Calculated properties

Within PBEsol, CrMo2B12 (Immm) is found to have a mean distance from Mo to its 12 nearest neighbours of 2.254 Å.